Calculated properties

P on C's site with added H near the interface of SiO2 on 4H-SiC(11-20) (2.1 Å into the 4H-SiC from interface 1) was studied in HSE06 (remark: one site in one model; not checked against measurements), where its ΔEb (positive if bound) with respect to H_i 6.8 Å deep in the 4H-SiC, EF at midgap(4H-SiC) equals 2.42 eV and its binding energy (positive if bound) relative to interstitial H 6.8 Å into the 4H-SiC, Fermi level at the CBM of 4H-SiC equals 0.53 eV.